First-principles data

Q: What does PET-MAD-S 1.6 (machine-learned potential) give for trigonal ordered Fr2KI2.5Cl0.5 [P-3m1]?
A: The θD from the mean sound velocity is 92.31 K.

Task: estimate the PET-OMat-S (machine-learned potential) result for tetragonal NiPt5Al2 [I4/mmm].
Answer: θD from the mean sound velocity 314.9 K